H in place of one Si atom 4.4 Å below the Si-terminated C54-TiSi2(111) surface, axes a < b < c, H sits at the side of the vacancy, whose formation is included
functional: r²SCAN+rVV10 on rescaled rev-vdW-DF2 geometries
remark: the same calculation in rev-vdW-DF2 missed its lab check on pure metals; the clean surface is partly reconstructed
substitution energy (H taken from gaseous ½ H2, Si returned to solid Si): 1.88 eV

Sc in place of one Mo atom 3.1 Å below the Si-terminated tetragonal MoSi2(112) surface
functional: rev-vdW-DF2
remark: this method missed its lab check on pure metals
substitution energy (Sc taken from solid Sc, Mo returned to solid Mo): 0.55 eV
segregation energy (from the like site 5.0 Å deep, negative if this site is favored): -0.72 eV

Rh(111) with one top-layer Rh atom replaced by Zr
functional: r²SCAN+rVV10 on rescaled rev-vdW-DF2 geometries
remark: the same calculation in rev-vdW-DF2 missed its lab check on pure metals; the slab may have a lower magnetic state
substitution energy (Zr taken from solid Zr, Rh returned to solid Rh): -2.71 eV
segregation energy (from the like site 4.3 Å deep, negative if this site is favored): -0.48 eV

one ruthenium atom incorporated on the silicon sublattice of NiSi at 0.3 Å below the Ni/Si-terminated (111) face, axes b < a < c, Ru relaxes off the site
functional: r²SCAN+rVV10 on rescaled rev-vdW-DF2 geometries
remark: the same calculation in rev-vdW-DF2 missed its lab check on pure metals; a host atom moved far off its site
substitution energy (Ru taken from solid Ru, Si returned to solid Si): 1.58 eV
segregation energy (from the like site 4.9 Å deep, negative if this site is favored): -0.97 eV

Ru(10-10) with one top-layer Ru atom replaced by W
functional: BEEF-vdW on rescaled rev-vdW-DF2 geometries
remark: the same calculation in rev-vdW-DF2 missed its lab check on pure metals
substitution energy (W taken from solid W, Ru returned to solid Ru): 0.01 eV
segregation energy (from the like site 4.6 Å deep, negative if this site is favored): 0.26 eV

N in place of one Mo atom 0.7 Å below the stepped Mo(321) surface, N relaxes off the site
functional: BEEF-vdW on rescaled rev-vdW-DF2 geometries
remark: the same calculation in rev-vdW-DF2 missed its lab check on pure metals; metastable, as the impurity lies lower away from the site
substitution energy (N taken from gaseous NH3 minus 3/2 H2, Mo returned to solid Mo): 0.54 eV
segregation energy (from the like site 4.0 Å deep, negative if this site is favored): -2.05 eV